Q: What does DFT-PBEsol give for Be4CsAs2P in #12 (remark: doubtful: it relaxed to a cell whose proportions differ from the given one's by over 8%)?
A: The density of states within about 0.2 eV of the Fermi level is 0.074 states/eV per atom.